| compound | symmetry | functional | result |
|---|---|---|---|
| Li2NiMnO4 | Imma | DFT (r2SCAN) | density 4.66 g/cm³; energy above competing phases 31 meV/atom; cohesive energy 4.75 eV/atom |
| Li4NBr | R-3m | r2SCAN+rVV10 | density 2.50 g/cm³; energy above competing phases 2 meV/atom; cohesive energy 3.02 eV/atom |
| SbAsTe3 | P31 | r2SCAN+rVV10 | net moment 0.0 μB/atom |
| Ra2SiS4 | Pnma | r2SCANh | calculated least direct gap 4.31 eV; density 5.18 g/cm³; energy above competing phases -61 meV/atom |
| NaLa(O2)2 | I41/a | DFT (r2SCAN) | density 4.43 g/cm³; cohesive energy 4.64 eV/atom |
| SrCaFeNbO6 | F-43m | r2SCAN+U | net moment 0.0 μB/atom |
| B2 HfNi | Pm-3m | DFT (PBE) | net moment 0.0 μB/atom |
| BaRh2P2 | I4/mmm | DFT (PBE) | net moment 0.0 μB/atom |
| Eu2TiWO6 | Fm-3m | DFT (r2SCAN) | shear modulus 92 GPa; Young's modulus 240 GPa |
| ZrPb2 intermetallic | P6222 | DFT (r2SCAN) | density 11.18 g/cm³; energy above competing phases 72 meV/atom; cohesive energy 3.93 eV/atom; states at Fermi level 0.49 per eV per atom |
| BaAuSn | P-62m | DFT (PBE) | volume 30 Å³/atom |
| Cs2Be2O(P2O7) | C2/m | r2SCAN+rVV10 | shear modulus 47 GPa; Young's modulus 115 GPa |